DFT results

| Compound | Symmetry | Case | Functional | VBM depth below vacuum [eV] |
|---|---|---|---|---|
| ZnS2C2O6F6 | No. 148 | ultrathin sheet, 2 layers | rVV10 | 7.79 |